{"compound": "(101)-oriented alpha-cristobalite SiO2 with a silanol number of 4.9 OH/nm2 (all single silanols)", "system": "reaction O-H* + GeCl4 + pyridine → O-GeCl3* + pyridine·HCl (first ligand exchange), slab area 1.63 nm² per cell", "method": "transition-state theory on r2SCAN+rVV10", "remark": "this method missed its lab check on barriers; the products lie above the transition state", "base-10 logarithm of the forward reaction rate constant (s⁻¹) from the adsorbed complex at 100 °C": 5.2, "base-10 logarithm of the forward reaction rate constant (s⁻¹) from the adsorbed complex at 200 °C": 6.5, "base-10 logarithm of the forward reaction rate constant (s⁻¹) from the adsorbed complex at 300 °C": 7.4, "base-10 logarithm of the forward reaction rate constant (s⁻¹) from the adsorbed complex at 400 °C": 8.0}
{"compound": "NH2/NH-terminated β-Si3N4(0001) (6.0 and 6.0 nm⁻², respectively)", "system": "reaction N-H* + SiH2Me2 → N-SiHMe2* + H2 (first ligand exchange), slab area 1.50 nm² per cell", "method": "transition-state theory on HSE06-D3(BJ)//r2SCAN+rVV10", "remark": "r2SCAN+rVV10 missed its lab check on barriers", "base-10 logarithm of the forward reaction rate constant (s⁻¹) from the adsorbed complex at 300 °C": 0.0, "base-10 logarithm of the forward reaction rate constant (s⁻¹) from the adsorbed complex at 400 °C": 1.8}